Computed values

[r²SCAN+rVV10] hP12-WB2 in P63/mmc: density = 12.49 g/cm³, energy above competing phases = 36 meV/atom, cohesive energy = 7.31 eV/atom, states at Fermi level = 0.23 per eV per atom [experiment: WB2 (hexagonal): density = 12.75 g/cm³]